Computed values

Q: What does r2SCAN meta-GGA give for indium(II) sulfide (InS) [Pnnm] (+1% isotropic strain within the (100) plane)?
A: The calculated band gap Eg is 1.7 eV.
Experiment gives unstrained InS (orthorhombic, Pnnm) a band gap of 1.9 eV.

Task: estimate the GGA-PBEsol result for NaO4RbSe [I-4].
Answer: C11 37.25 GPa, C12 19.47 GPa, C13 18.90 GPa, C33 23.85 GPa and C44 -1.26 GPa

Q: What does r2SCAN meta-GGA give for Pd3SnSe5 [R3]?
A: The C33 is 78.80 GPa, the C44 is 17.02 GPa, the Poisson's ratio from the Hill-averaged bulk and shear moduli is 0.354, the polycrystalline longitudinal sound velocity is 3.393 km s⁻¹, the polycrystalline transverse sound velocity is 1.611 km s⁻¹ and the Debye temperature ΘD from the average sound velocity is 197.3 K.

Q: What does HLE16 give for BiFTe [P3m1] (uniaxially strained by +1.6% along [11-20], zero transverse strain) (remark: doubtful: a control may not isolate what it is meant to, or may not be quite as described)?
A: The calculated lowest direct band-gap energy E_dir is 1.679 eV.

Q: What does r²SCAN+rVV10 give for PtSe6Sn2 [P-31m]?
A: The average volume per atom is 25 Å³ per atom.

Q: What does GGA-PBEsol give for AgBiGa2Te2 [I-4m2]?
A: The bulk modulus B is 45 GPa.

Task: estimate the PET-MAD-S 1.6 (machine-learned potential) result for BrHIn [Immm].
Answer: average volume per atom 28 Å³ per atom

Task: estimate the r2SCAN meta-GGA result for In6Al2O [Fm-3m].
Answer: average volume per atom 23 Å³ per atom

Task: estimate the GGA-PBEsol result for C3N2V6 [C2/m].
Answer: ΔEf -0.9 eV atom⁻¹

Q: What does r2SCAN meta-GGA give for AgAl4Si [I41/amd]?
A: The average volume per atom is 18 Å³ per atom.

Task: estimate the DFT-LDA result for CaCdSi [P4/nmm] (keeping the CaMgSi lattice).
Answer: calculated band gap Eg 0.0 eV

Task: estimate the MACE-MPA-0 (machine-learned potential) result for HfNbSi4W2 [Pm] (remark: without LO-TO splitting).
Answer: ω_max(Γ) 401 cm^-1